harmonic transition-state theory on rev-vdW-DF2 predicts that the reaction SiN(CH3)2* + H* → HN(CH3)2* + Si* on Ni-terminated δ-Ni2Si(100) (axes b < a < c) (remark: this method missed its lab check on barriers; the surface itself rearranges) has a lg(k_rev/s⁻¹) at 300 °C, site-normalised, unit coverages of -1.5.

harmonic transition-state theory on optB88-vdW//rev-vdW-DF2 gives the reaction CH2NH2* → CHNH2* + H* on Si-terminated TaSi2(10-12) (remark: the same calculation in rev-vdW-DF2 missed its lab check on barriers; the surface itself rearranges) a lg(k_rev/s⁻¹) at 300 °C, site-normalised, unit coverages of 4.6.